Computed values

SnBi4Te7 (space group P-3m1), +3.6% biaxial strain in the (0001) plane / GFN1-xTB (tight binding) / E_strained − E_unstrained 12.29 meV atom⁻¹ / avg. in-plane stress (+ = tension) 1.889 GPa